formula  symmetry  method  elastic constant C44 [GPa]  Poisson's ratio (Hill average)  longitudinal speed of sound in a polycrystal [km/s]  transverse speed of sound in a polycrystal [km/s]  elastic Debye temperature [K]
CdZn₃Se₃Te  P3m1, #156  PET-MAD-S 1.6 (machine-learned potential)  19.10  0.311  3.909  2.049  231.3